At the GFN1-xTB (tight binding) level, CuAu-ordered InGaP2 (P-4m2) shows an average volume per atom of 24 Å³/atom.

According to r2SCAN+rVV10, L12 TiIr₃ (#221) has a density of states within about 0.4 eV of the Fermi energy of 0.696 states/eV per atom.

At the GGA-PBEsol level, CaIn₂PbI₆ (#146) shows a mean electronic dielectric constant ε∞ of 5.480 and a long-wavelength refractive index n∞ averaged over polarisation directions of 2.341.

At the GGA-PBEsol level, Hg4ZnS5 (R3m) shows a K0 of 62 GPa.

According to DFT-LDA, Zr2C (P42/mnm) has a calculated Eg of 0.0 eV.

According to GGA-PBEsol, Nb₂Pd₃ (#71) (-3% strain applied along the [010] axis) (remark: without LO-TO splitting) has a top zone-centre optical mode of 218 1/cm.

According to revTPSS, TiPdNiAu (#119) has a density of states within about 0.2 eV of the Fermi energy of 0.400 states/eV per atom and a ⟨vF⟩ of 4.447 10⁵ m/s.

According to HSE, IrAgCu₃ (#8) (ε_biax = +3.6% in the (001) plane) has a calculated Eg of 0.0 eV.

According to GGA-PBEsol, BeHgGeS4 (I-4) has an εs of 12.

At the r²SCAN level, YScC (#10) shows an average volume per atom of 20 Å³/atom.

At the r²SCAN level, CaMgPt₂Al (#119) shows an enthalpy of formation of -1.0 eV/atom.

At the PET-OMat-S (machine-learned potential) level, La₂NiGe₃ (#25) shows a wavenumber of the lowest-lying optical phonon at the Brillouin zone centre (negative if imaginary) of 14.11 1/cm.

At the r2SCAN+D3(BJ) level, As2SSe2 (C2/m) shows an enthalpy of formation of -0.1 eV/atom.

At the HSE06+BSE level, ScPO₃ (#160) shows an electron–hole binding energy of the lowest direct excitonic state of 1.052 eV, a photon energy of the first optically allowed exciton resonance of 4.048 eV and a refractive index n at 589 nm with electron-hole interaction of 2.026.

According to HSE, TiCuPt (#194) has a density of states within about 0.2 eV of the Fermi energy of 0.564 states/eV per atom.

According to HISS, B₂NP (#160) (biaxially strained by +1.5% in the (0001) plane, cell otherwise fixed) has a calculated direct gap Eg,dir of 2.947 eV, a strain energy per atom of 7.141 meV per atom and a half-trace of the in-plane stress tensor (compression negative) of 8.650 GPa.

According to HSEsol, MgY₂HfO₆ (#148) has a calculated direct gap Eg,dir of 6.148 eV, a hole effective mass mh* harmonically averaged over directions of 1.309 mₑ, a modulus of rigidity (Hill average) of 74.70 GPa, a VRH Young's modulus of 185.2 GPa, a second-order elastic constant C11 of 340.4 GPa and a second-order elastic constant C12 of 128.8 GPa.

At the GGA-PBEsol level, InGa₃P₄ (#38) shows a maximum zone-centre vibrational frequency of the computational cell of 385.7 1/cm and an energy of mixing ΔE_mix (reference states: GaP and InP, both in space group P42/mnm) of 21.11 meV per atom.

At the PET-MAD-S 1.6+D3(BJ) (machine-learned potential) level, Zn3PI3 (Pm) shows a wavenumber of the lowest-lying optical phonon at the Brillouin zone centre (negative if imaginary) of 39.37 1/cm.

At the RPA@r2SCAN level, Ti₂VBi (#123) shows an enthalpy of formation of -0.1 eV/atom.

According to GGA-PBEsol, TaCo₂B₂ (#139) (ε_biax = -0.75% in the (110) plane) (remark: without LO-TO splitting) has a top zone-centre optical mode of 696 1/cm.

According to RS-DDH, SrLi₂GeS₂Se₂ (#5) has a calculated direct gap Eg,dir of 3.018 eV.

At the CAM-B3LYP level, In2Al2PBi3 (P3m1) shows a calculated direct gap Eg,dir of 1.363 eV.

At the HSE level, Ca₂Rh₃Sb (#166) (remark: without LO-TO splitting) shows a top zone-centre optical mode of 270 1/cm.

According to SCAN, IrRuSi₂ (#31) has a density of states within about 0.2 eV of the Fermi energy of 0.256 states/eV per atom.

At the GGA-PBEsol level, Hf₂TiMnAl₃ (#183) shows a density of states within about 0.4 eV of the Fermi energy of 0.764 states/eV per atom, a spin polarization ratio near the Fermi energy of 17.01 % and a maximum local spin moment of 1.583 μB.

At the r2SCAN+rVV10 level, Ti2CrMn2Fe (C2/m) (remark: doubtful) shows a calculated Eg of 0.0 eV.

According to PET-OMat-S (machine-learned potential), RuNiCuGa (F-43m) has a wavenumber of the lowest-lying optical phonon at the Brillouin zone centre (negative if imaginary) of 171.5 1/cm.

At the WC level, PbSi₇C₂Ge₆ (#44) (+0.8% strain applied along the [001] axis) shows a density of states within about 0.4 eV of the Fermi energy of 0.228 states/eV per atom.

According to GGA-PBEsol, mercury(II) cyanamide (HgCN₂) (#122) has an enthalpy of formation of 0.4 eV/atom. Experimentally, HgCN2 (phase not stated) has a formation enthalpy of 276 kJ/mol (298 K).

According to r²SCAN, Y₂TeSeH₂ (#187) has a me* of 0.25 mₑ.

At the r²SCAN level, SrPdGe₃ (#107) (at 5 GPa) shows a wavenumber of the lowest-lying optical phonon at the Brillouin zone centre (negative if imaginary) of 98.96 1/cm.